Simulation summary

Compound, Space group, Case, Theory, Remark, Result
Ta3Ni2, I4/mmm, -, LDA, -, computed electronic band gap 0.00 eV
rhombohedral Zn₅S₂SeTe₂, "R3m, No. 160", "neutral vacant S site (site 2 of 2), 40-site supercell, all Δμ = 0 relative to the elemental phases", PET-OMAD-S (machine-learned potential), -, E_f 3.53 eV
Zr4O, R-3, "neutral O interstitial, 30-atom cell", HSE06, -, average DOS within approximately ±0.4 eV of the Fermi level 0.372 states/eV per atom
rhombohedral Cu₂PtSc₄Mg, "R3̄m, No. 166", "(101̄0) surface plane, 4.0-Å-thick slab", r2SCAN, -, γ_surf 1.41 J/m^2
tetragonal AgPt₆Zr, "P4/mmm, No. 123", "neutral vacant Pt site (next to 2 Ag, 8 Pt and 2 Zr), cell size N_atoms = 32", HISS, -, average DOS within approximately ±0.4 eV of the Fermi level 0.547 states/eV per atom
monoclinic CdSbSe₂I, "C2/m, No. 12", "(1 0 0) surface plane, 13.5-Å-thick slab", HSE06, -, computed electronic band gap 1.17 eV
monoclinic FeNbTa₂Zr₂, "C2/m, No. 12", -, r2SCAN, -, mean separation ⟨d⟩ between niobium and its 12 closest neighbors 2.941 Å; mean separation ⟨d⟩ between tantalum and its 12 closest neighbors 2.941 Å
cubic trizirconium tetranitride, -, "substitutional Mn on the Zr site, 1/12 substitution", r2SCAN, -, a-axis lattice constant 6.768 Å; average distance from the impurity site to the 8 nearest atoms 2.347 Å; atomic volume change ΔΩ/Ω_0 -0.403 %
Zn2In2O5, R3m, "(11-20) surface, 3.4 Å film", PBEsol+D3, -, conduction band minimum below the vacuum level 4.60 eV
trigonal Ni₃Pd₄Co, "P3m1, No. 156", -, r2SCAN, -, lowest optical phonon frequency at Γ (imaginary shown as negative) 38.57 cm^-1
CaTiIr2Ge, I-4m2, "(100) surface, 6.0 Å film", mBEEF, -, work function φ 3.88 eV
hexagonal YSeF (yttrium selenide fluoride), "P6₃/mmc, No. 194", "(101̄0) surface plane, 10.5-Å-thick slab", vdW-DF3-opt1, -, E_vac − E_VBM 6.42 eV
orthorhombic Ga₂Ag₄LaCa₅, "Cmmm, No. 65", two dopants in close proximity, LDA, -, average DOS within approximately ±0.4 eV of the Fermi level 0.692 states/eV per atom
WTaS₂Se₂, -, 2D form, HSEsol, -, average DOS within approximately ±0.4 eV of the Fermi level 0.310 states/eV per atom
SrCuAs, P63/mmc, -, MGGAC, -, computed largest energy gap near the Fermi level 0.262 eV; computed highest occupied to lowest unoccupied eigenvalue gap 0.262 eV
orthorhombic IrSr₂Ge, "Amm2, No. 38", -, OFR2, -, average DOS within approximately ±0.4 eV of the Fermi level 0.587 states/eV per atom
Mg4GaSn, P4/mmm, "(101) surface, 11.4 Å film", r2SCAN, -, ⟨d_NN⟩ 2.790 Å; slab thickness between the outermost nuclei 9.132 Å; minimum distance between any two atoms 2.720 Å
AuGaSe2, P42/m, "P substituting for Se, 1 in 16", MS0, -, total spin moment m_s of the cell 1 Bohr magnetons; largest local spin magnetic moment μ_spin 0.293 Bohr magnetons
delafossite AgInO2, R-3m, "Ta substituting for In, 1 in 7", r2SCAN, -, substitution energy -2.12 eV
trigonal NbTa₂B₆, "P3̄1m, No. 162", -, WC, -, average DOS within approximately ±0.4 eV of the Fermi level 0.323 states/eV per atom
Sc5SbSe5, -, "(100) film, about 12 Å thick (on the ordered crystal's own axes), with Bi for the outermost Sc", PBEsol, -, E_vac − E_VBM 4.06 eV
trigonal Ta₂Zr₂Se₇S, "P3̄m1, No. 164", middle impurity pair, rVV10, -, average DOS within approximately ±0.4 eV of the Fermi level 0.400 states/eV per atom
trigonal Sn₃HfS₇Te, "P3m1, No. 156", "substitutional Sc on the Hf site, 1/4 substitution", GAM, doubtful: it includes the strain energy of another functional's geometry, substitution energy 0.36 eV
tetragonal MnCu₂AgSe₄, "I4̄2m, No. 121", "substitutional S on the Se site, with 25% sulfur", HSE12, -, total spin moment m_s of the cell 2 Bohr magnetons; largest local spin magnetic moment μ_spin 3.813 Bohr magnetons